r2SCAN+SOC predicts that Ta2NbPt (P4/mmm) has an E_f of -0.37 eV per atom. DFT (PBEsol) predicts that NbS (P-6m2) has a bulk modulus B of 199 GPa. HSE12s predicts that GaSb (R-3m) (-1% [0001] uniaxial strain) has a theoretical VBM–CBM gap of 0.51 eV. Experimentally, unstrained GaSb (zinc blende, F-43m) has a band gap of 0.73 eV (300 K, direct). DFT (PBEsol) gives InGaNSb (R3m) (remark: without LO-TO splitting) a highest optical phonon frequency at Γ of 605 1/cm. LAK gives CuAl3N2S2 (P-4m2) an E_f of -1.15 eV per atom. PET-MAD-S 1.6 (machine-learned potential) gives In5GaAlAsSb6 (Cm) a bulk modulus B of 46 GPa. PET-OMat-S (machine-learned potential) gives Na2AsPS4 (P1) a bulk modulus B of 16 GPa. PET-MAD-S 1.6 (machine-learned potential) gives KNaI2Cl4 (P-1) a bulk modulus B of 12 GPa. r2SCAN meta-GGA predicts that LaAlSeS (Pm) (-1.6% biaxial strain in the (001) plane) has a minimum optical phonon frequency ω_min at the Γ point (imaginary modes negative) of 123.4 1/cm. r2SCAN meta-GGA predicts that Sr2CuZnN (P4/mmm) has an electronic density of states near the Fermi level (within about 0.2 eV) of 0.699 states/eV per atom, an isotropically averaged Drude plasma energy of 4.277 eV, a ħω_p,ab of 3.590 eV, an intraband plasma energy for polarisation parallel to the c axis of 5.395 eV, a directionally averaged resistivity–mean free path product of 13.36 10⁻¹⁶ Ω m² and a resistivity–mean free path product in the basal plane of 20.11 10⁻¹⁶ Ω m². DFT (PBEsol) gives VFePt2 (P4/mmm) (remark: doubtful) a minimum optical phonon frequency ω_min at the Γ point (imaginary modes negative) of 92.20 1/cm. SG4 gives ordered MgS0.8Te0.2 (I-4m2) (biaxial ε∥ = -1%, (001) plane) a strain energy of 0.575 meV/atom and an avg. in-plane stress (+ = tension) of -0.384 GPa. HSE03+SOC gives Au4Te2SeS (Cm) (remark: doubtful: it relaxed to a cell whose proportions differ from the given one's by over 8%) an electronic density of states near the Fermi level (within about 0.4 eV) of 0.188 states/eV per atom. r2SCAN meta-GGA gives tetragonal zircon BiVO4 (I4_1/amd) (biaxial ε∥ = -1.6%, (001) plane) a minimum optical phonon frequency ω_min at the Γ point (imaginary modes negative) of 43.96 1/cm, a mean clamped-ion dielectric constant of 5.463, a n∞ (orientational average) of 2.337 and an optical birefringence (extraordinary minus ordinary) of 0.314. As measured, unstrained BiVO4 (phase not stated) has a refractive index of 2.45 (single crystal, at 670 nm, mean refractive index). r2SCAN meta-GGA predicts that B2 InLa has a density of 6.792 g/cm^3, a ⟨dNN⟩ of 3.428 angstrom, a lattice parameter along the a axis of 3.958 angstrom and an average distance from the In site to its 8 nearest neighbors of 3.428 angstrom. As measured, it has a = 3.985 Å (CsCl type, 298 K). r2SCAN+rVV10 gives HfZrAl (P63/mmc) an electronic density of states near the Fermi level (within about 0.2 eV) of 0.831 states/eV per atom.